When tetragonal SrBe₂N₂ [I4/mcm, tetragonal] (face: (1 0 0)) is calculated with a search for surface states (r²SCAN), the theoretical part of the energy gap Eg taken up by surface states is 0.35 eV, the theoretical extent of occupied surface states into the band gap is 0.35 eV and the theoretical band gap narrowing due to unoccupied surface states is 0.00 eV.
We ran a search for surface states (r²SCAN) on monoclinic AgGaTeSe [Cc, monoclinic] (remark: may differ on a face or cut of like energy) and found that its theoretical part of the energy gap Eg taken up by surface states is 0.00 eV, its theoretical extent of occupied surface states into the band gap is 0.00 eV and its theoretical band gap narrowing due to unoccupied surface states is 0.00 eV.
When orthorhombic magnesium silicon nitride [Pna2₁, orthorhombic] (face: (3 2 0)) is calculated with a search for surface states (r²SCAN), the theoretical part of the energy gap Eg taken up by surface states is 3.93 eV, the theoretical extent of occupied surface states into the band gap is 1.59 eV and the theoretical band gap narrowing due to unoccupied surface states is 2.33 eV.
When orthorhombic Mg₂ZnO₃ [Immm, orthorhombic] is calculated with a search for surface states (r²SCAN) (remark: may differ on a face or cut of like energy), the theoretical part of the energy gap Eg taken up by surface states is 0.53 eV, the theoretical extent of occupied surface states into the band gap is 0.06 eV and the theoretical band gap narrowing due to unoccupied surface states is 0.48 eV.